- gas-phase formation of Sn(CH3)2Cl2 and CH4 from Sn(CH3)3Cl and HCl by protonolysis: ωB97X-D3(BJ) r(Sn–Cl) for the bond formed in the first product 2.32 Å, Mayer bond index for the Sn-Cl bond formed in the first product 0.96, first product's Hirshfeld charge on tin 0.55 e, d(H–C) of the new bond in the second product 1.10 Å, Mayer bond order between the newly bonded H and C atoms in the second product 1.00